Calculated properties

tetragonal NiCoSi4 (P4/mmm), +1.5% [001] uniaxial strain, lateral dimensions fixed / AM05 / density of states within about 0.2 eV of the Fermi level: 0.190 states/eV per atom / energy relative to the unstrained cell: 2.191 meV/atom / uniaxial stress, positive in tension: 3.747 GPa
tetragonal Cu3AsSe4 (I-42m) / LDA / density of states within about 0.2 eV of the Fermi level: 0.400 states/eV per atom
antifluorite dipotassium hexachlororhenate / HSE06@PBE (remark: not the ground state) / net moment: 0.33 μB/atom
tetragonal CsAsTe2 (P4/mbm) / LDA (remark: doubtful: it includes the strain energy of another functional's geometry) / energy of formation: -0.24 eV/atom
tetragonal Sn2LaKO6 (P4/mmm) / r2SCAN / volume: 13.4 Å³/atom
rhombohedral ZnMgO2 (R-3m), biaxially strained by -1% in the (0001) plane / RPBE / hole mass (harmonic mean over directions): 1.227 m_e / energy relative to the unstrained cell: 1.990 meV/atom / mean in-plane stress, positive in tension: -3.388 GPa
tetragonal AlInSb2 (P-4m2), at a pressure of 4 GPa / HSE06+D3(BJ) / theoretical band gap: 1.44 eV
tetragonal ZrHfSe4 (P-4m2) / vdW-DF-C09 / volume: 23.5 Å³/atom